Calculated properties

formula	case	functional	remark	Gibbs energy of the reactant complex relative to the separated reactants (25 °C) [kJ/mol]	Gibbs energy of the transition state relative to the separated reactants (Si-O forms, Si-H breaks and 4 H transfers, 25 °C) [kJ/mol]	Gibbs energy of the product complex relative to the separated reactants (25 °C) [kJ/mol]
aqueous cleavage of the Si-H bond of SiH(CH3)2-H (a cluster model of hydrogen-rich SiC or SiCO) by water	+3 explicit H2O, pure H2O, direct, no adduct	ωB97M-V/C-PCM//B3LYP-D4	this method missed its lab check	28.6	157.6	-57.9